First-principles data

According to r2SCAN+rVV10, HfAg₃LiTe₄ (P-43m) has a formation energy per atom of -0.53 eV per atom.